Computed values

formula & space group & case & theory & result \\
\hline
tetragonal HfNb2Si2 & P4/mbm & (100)-oriented surface, 10.2 Å film & r²SCAN & calculated E_gap 0.0 eV \\
YZn2Al2 & I4/mmm & neutral Y-on-Al antisite, 25-atom cell & PBEsol & density of states within about 0.4 eV of the Fermi energy 0.372 states/eV per atom \\
trigonal In6NP4As & P3m1 & Sn(In) (site 2 of 6), 1 in 18 & PET-MAD-S 1.6 (machine-learned potential) & substitutional energy 0.7 eV \\
orthorhombic Na5MoNO4 & Cmcm & S(N), 1 in 4 & mBEEF & M_tot per cell 1.001 Bohr magnetons \\